At the HISS level, the nitrogen-on-oxygen substitutional defect in InGaZnO4 (amorphous, 3 K/ps cooling) (O site, original bond lengths Ga–O 1.85 Å, Zn–O 1.97 and 2.14 Å, In–O 2.21 Å) (remark: a learned potential made the glass; not checked against measurements, and a related check on crystals missed; a single hole may be bound too weakly; one site in one model; includes a lasting rearrangement of the glass) shows a (+/0) CTL below the CBM of 1.68 eV and a (+/0) CTL above the VBM of 1.78 eV.